First-principles data

[HSE06 hybrid DFT] theta-Al2O3 [C2/m], Si on Al's site next to Si on Al's site, charge +1, spin 1/2, on the Al site with 4 O at a mean 1.77 Å and the Al site with 4 O at a mean 1.77 Å, about Cs symmetry, nucleus: Al with 6 O at 1.86 to 2.00 Å, 3.31 Å from the atom with the most spin (remark: this charge is never the stable one; the isotropic part lacks core polarization): aluminum-27 A-tensor principal value closest to zero = 68.3 MHz, intermediate-magnitude principal component of A(²⁷Al) = 68.3 MHz, largest-magnitude principal value of the ²⁷Al hyperfine tensor = 80.6 MHz
[HSE06 hybrid DFT] ZrHfO4 [Pc, monoclinic], Al–W complex (AlZr–WHf), polar orthorhombic phase, Hf and Zr in alternate (001) planes, charge -3, spin 1, about C1 symmetry, nucleus: Al with 6 O at 1.83 to 2.09 Å, part of the defect, 3.66 Å from the atom with the most spin (remark: the isotropic part lacks core polarization): aluminum-27 A-tensor principal value closest to zero = 12.0 MHz, intermediate-magnitude principal component of A(²⁷Al) = 12.4 MHz, largest-magnitude principal value of the ²⁷Al hyperfine tensor = 14.8 MHz
[HSE06 hybrid DFT] wurtzite AlN [P63mc], W on Al's site, charge +2, spin 1/2, about Cs symmetry, nucleus: Al with 4 N at 1.86 to 1.94 Å, 3.08 Å from the atom with the most spin (remark: the isotropic part lacks core polarization): aluminum-27 A-tensor principal value closest to zero = 36.7 MHz, intermediate-magnitude principal component of A(²⁷Al) = 37.3 MHz, largest-magnitude principal value of the ²⁷Al hyperfine tensor = 43.9 MHz